Simulation summary

Formula  Space group  System  Method  Remark  Result
Sc7Te  Cmcm  (001) surface, ending in half a plane of ScTe over Sc  DFT (r2SCAN)  -  half the trace of the surface stress tensor (tensile positive) -0.2 N/m
LaI(10-11) surface  P63/mmc, hexagonal  La-terminated, with I beneath  r²SCAN+rVV10  -  work function Φ 2.77 eV
hexagonal β-CuSCN  -  Cu_i defect  r²SCAN with HSE06 band edges  -  (+1/-1) transition level above the valence band 1.25 eV; (+1/-1) transition level below the conduction band 1.95 eV; (-1/-2) double acceptor level above the valence band 1.73 eV; (-1/-2) double acceptor level below the conduction band 1.47 eV; (-2/-3) triple acceptor level above the valence band 3.01 eV; (-2/-3) triple acceptor level below the conduction band 0.19 eV
Al7BN8  Cm  Zr on Al's site, site 4b at 0.34 0.24 0.17  r²SCAN with HSE06 band edges  -  zero-phonon transition energy for hole capture by the q = 0 defect 3.77 eV; reorganisation energy λ for hole capture by a centre of charge 0 0.92 eV; mean phonon energy ħω for hole capture at q = 0 85 meV; lower limit of the Huang-Rhys parameter for hole capture at q = 0 10.9; classical barrier for nonradiative hole capture in charge state 0 2.19 eV; Eem (radiative h⁺ capture, initial charge 0) 2.85 eV
Ag2GaAlSe4(110) surface  I-4, tetragonal  Se-terminated, with AgAl beneath, from the bulk band edges  r²SCAN+rVV10  -  EA 4.55 eV
alpha-GeTe  -  O_i defect, growth conditions giving the lowest defect formation energy  r²SCAN+rVV10 with HSE06 band edges  further charges may be stable  E_form (EF at midgap) 1.39 eV
Ba5Sb3F  I4/mcm  (112) surface, ending in half a plane of Ba2F2 over Ba  r²SCAN+rVV10  -  γ_surf 0.57 J m-2
HfAl4C4  P-3m1  -  DFT (r2SCAN)  -  ΔHf -0.41 eV per atom